DFT results

formula  space group  method  result
Y6Ge2SbSe3  C2/m, monoclinic  r2SCAN+rVV10  unscreened Drude plasma frequency ħω_p 3.17 eV; minimum unscreened plasma energy over polarizations 3.00 eV; lowest bulk plasmon energy 0.81 eV; width of the transparency window above the plasmon 0.00 eV; solar-weighted absorptance of an optically thick sample 63 %; VLT (10 nm film) 43 %
YSrGe3  Cmcm, orthorhombic  DFT (r2SCAN)  colour parameter L* 71; a* (CIELAB colour) 2; b* (CIELAB color) 2; chroma (C*ab) 3
Pt2BaGe  Pmmn, orthorhombic  DFT (r2SCAN)  real part of the dielectric function at 633 nm -3.0; ε2 at 633 nm 15
ZnPt12Hf3  P4/mmm, tetragonal  DFT (r2SCAN)  incompressibility 244 GPa
URa2Na2O2S4  P-1, triclinic  DFT (r2SCAN)  energy above hull (E_hull) 0.0 meV per atom; atomisation energy per atom 4.82 eV/atom; crystallographic density Dx 5.53 g/cm^3; formation energy with SOC -2.291 eV/atom
Y3Ba2S6  C2/m, monoclinic  r2SCAN+rVV10  colour parameter L* 41; a* (CIELAB colour) -1; b* (CIELAB color) -8; chroma (C*ab) 8
La8GeSe7  Fm-3m, cubic  r2SCAN+rVV10  imaginary part of the interband dielectric function at 3 eV 3.7; imaginary part of the interband dielectric function at 5 eV 7.7
WZr5  Cm, monoclinic  DFT (r2SCAN)  hyperbolic window width 0.00 eV; average interband ε₂ between 800 and 2500 nm 51
Pd6Cu2Sn  C2/m  DFT (r2SCAN)  worst-axis resistivity scaling figure of merit ρ0 × λ 19.1 ×10⁻¹⁶ Ω m²
Zn2Ag2MgBa  P-3m1, trigonal  DFT (r2SCAN)  mean Bader atomic volume of barium 30.2 Å^3; mean Bader atomic volume of magnesium 7.0 Å^3; mean Bader atomic volume of silver 28.6 Å^3; mean Bader atomic volume of zinc 22.5 Å^3
PaNbVO6  P-31c  r2SCAN+U  number of electrons in occupied 3d states per V atom 3.3; V 3d-band center vs. VBM (occupied states) -1.28 eV; number of electrons in occupied 2p states per O atom 4.8; O 2p-band center vs. VBM (occupied states) -4.34 eV
Ni4Si  I4/m, tetragonal  DFT (r2SCAN)  net magnetic moment μ 0.0 Bohr magnetons per atom
AuNi3Y4  Pmm2, orthorhombic  DFT (r2SCAN)  density of electronic states at εF 0.68 per eV per atom
Sn6PdRh  C2/m, monoclinic  DFT (r2SCAN)  density of electronic states at εF 0.27 per eV per atom
ScZr3Ir4  Pmmm  DFT (r2SCAN)  main component Vzz of the EFG tensor at Sc -0.65 ×10²¹ V/m²; ηQ(Sc) 0.51; size of the Sc NMR quadrupolar coupling CQ 3.46 MHz; highest nuclear quadrupole resonance frequency of scandium 0.723 MHz
MgCuCl3  P2_1/m, monoclinic  r2SCAN+rVV10  energy above hull (E_hull) 42 meV per atom; atomisation energy per atom 3.53 eV/atom; crystallographic density Dx 3.10 g/cm^3
Cu3SbSe4  P-43m, cubic  DFT (r2SCAN)  real part of the dielectric function at 633 nm 6.1; ε2 at 633 nm 6.8
InCu5P  P4/mmm, tetragonal  DFT (r2SCAN)  stiffness coefficient c11 193 GPa; stiffness coefficient c12 86.7 GPa; stiffness coefficient c13 103 GPa; stiffness coefficient c33 176 GPa; stiffness coefficient c44 50.0 GPa; stiffness coefficient c66 44.4 GPa
Er2MoO6  C2/c  DFT (r2SCAN)  mean Bader atomic volume of erbium 12.3 Å^3; mean Bader atomic volume of molybdenum 9.3 Å^3; mean Bader atomic volume of oxygen 12.9 Å^3
K3As2Br9  P-3m1, trigonal  r2SCAN+rVV10  VB1–VB2 splitting 0.60 eV
NiGe4  P4/mmm, tetragonal  r2SCAN+rVV10  formation energy from the elements 0.1 eV/atom
Na2BiAsO7C  P2_1/m, monoclinic  hybrid DFT (HSE06)  computed smallest direct band-gap energy Eg,dir 4.97 eV; computed energy gap including spin-orbit interaction 4.28 eV; computed lowest direct energy gap with spin–orbit effects 4.32 eV
Fe3VTi2  P4/mmm, tetragonal  DFT (r2SCAN)  colour parameter L* 75; a* (CIELAB colour) 2; b* (CIELAB color) 1; chroma (C*ab) 2
Co2Mg2Si  P4/mbm, tetragonal  DFT (r2SCAN)  size of the Co NMR quadrupolar coupling CQ 53.8 MHz; highest nuclear quadrupole resonance frequency of cobalt 11.3 MHz; main component Vzz of the EFG tensor at Si 5.98 ×10²¹ V/m²; ηQ(Si) 0.00